Within ensemble Monte Carlo (on r2SCAN's valleys corrected by HSE06), SrZnO2 [Pnma] (bands: hse06, direction: fastest, kelvin: 300, field: 100, length: 50) is found to have an average electron velocity over the first 50 nm at 100 kV/cm of 0.85 10⁷ cm/s and a Monte Carlo electron mobility along the field of 140 cm2/V·s.